compound	case	functional	remark	result
thermal ALD of TaSi2 on Si-terminated TaSi2(10-12) from TaCp(CO)4, then SiCl4, then H2	doses: 10 Pa for 2 s then 100 Pa for 10 s then 100 Pa for 10 s, with 5 s purges	a mean-field microkinetic model on optB88-vdW//rev-vdW-DF2 (worse than guessing on published processes)	this model missed its lab check; the model has no sink for the precursor's carbon, so any that stays limits growth; saturation is unsure, as dense layers rebuild the surface; no growth of TaSi2, with solid SiC favoured; that may be false, as this functional puts deposition too far uphill	net Si growth per cycle (100 °C) 0.00 atoms/nm²; net Ta growth per cycle (100 °C) 0.00 atoms/nm²; net Si growth per cycle (300 °C) 0.00 atoms/nm²; net Ta growth per cycle (300 °C) 0.00 atoms/nm²
thermal ALD of TiSi2 on Si-terminated C54-TiSi2(111) from TiCpCl3, then SiH3CH3	doses: 10 Pa for 2 s then 100 Pa for 10 s, with 5 s purges	a mean-field microkinetic model on optB88-vdW//rev-vdW-DF2 (worse than guessing on published processes)	this model missed its lab check; the model has no sink for the precursor's carbon, so any that stays limits growth; saturation is unsure, as dense layers rebuild the surface; no growth of TiSi2, with solid SiC favoured; that may be false, as this functional puts deposition too far uphill	net Si growth per cycle (100 °C) 0.00 atoms/nm²; net Ti growth per cycle (100 °C) 0.00 atoms/nm²; net Si growth per cycle (200 °C) 0.00 atoms/nm²; net Ti growth per cycle (200 °C) 0.00 atoms/nm²
WSi₂ thermal ALD with alternating WBr₅ and SiH₃N(CH₃)₂ pulses, WBr₅ first, on Si-terminated tetragonal WSi₂(112)	doses: 10 Pa for 2 s then 100 Pa for 10 s, with 5 s purges	a mean-field microkinetic model on optB88-vdW//rev-vdW-DF2 (worse than guessing on published processes)	this model missed its lab check; growth from the precursor alone may be false; some by-products' volatility is assumed; saturation is unsure, as dense layers rebuild the surface; no growth of WSi2, with solid WC favoured; that may be false, as this functional puts deposition too far uphill	net Si growth per cycle (100 °C) 0.00 atoms/nm²; net W growth per cycle (100 °C) 0.00 atoms/nm²